## SrAlSiN3 (space group P2_1, monoclinic)
HSE06+D3 results
calculated direct band gap: 4.79 eV
calculated electronic band gap Eg with SOC included: 4.63 eV
volumetric mass density: 4.31 g/cm³
formation energy with respect to competing phases: -5 meV/atom
expt.: SrAlSiN3 (orthorhombic, Cmc21): density = 4.145 g/cm³ (calculated from X-ray cell)

## As2TeSe2 (space group C2/m)
HSE results
calculated direct band gap: 1.27 eV
calculated electronic band gap Eg with SOC included: 1.06 eV
expt.: As2TeSe2 (amorphous): optical gap = 1.0 eV (298 K, glass; edge at 15% transmission, 0.178 cm thick (absorption about 8 cm-1), optical transmission)